1. BaLaAgS3 (Cmcm), +1.5% uniaxial strain along [001]: MACE-MPA-0 (machine-learned potential) cell volume per atom 27.0 Å3/atom
2. NiB (Cmcm), +4.5% shear strain between [010] and [100]: LDA mean density of states in a window of roughly ±0.2 eV centred on EF 0.280 states/eV per atom, ⟨vF⟩ 4.649 10⁵ m/s, strain energy 7.069 meV atom⁻¹, tangential stress 6.574 GPa
3. Ga2Al2N3P (P3m1): LDA formation energy per atom -0.94 eV/atom
4. vanadium monoxide (P4/nmm), +1.5% shear strain between [100] and [001]: r²SCAN-L calculated band gap Eg 0.00 eV
5. Rb5AuI4 (I4/mmm): LDA orientationally averaged effective hole mass (harmonic average) 1.444 m₀, Hill-averaged shear modulus GH 6.17 GPa, E_VRH 16.49 GPa, C11 25.75 GPa, C12 22.01 GPa
6. CsCaP (P4/nmm), -1% biaxial strain in the (001) plane: r²SCAN+D4 strain energy 1.036 meV atom⁻¹, average in-plane stress (tensile positive) -0.485 GPa
7. Ru3Al5 (P-6m2): optB86b-vdW (remark: doubtful) mean density of states in a window of roughly ±0.2 eV centred on EF 0.497 states/eV per atom
8. full-Heusler NbFe2Al (Fm-3m), -2% biaxial strain in the (110) plane: GGA-PBEsol strain energy 15.74 meV atom⁻¹, average in-plane stress (tensile positive) -10.07 GPa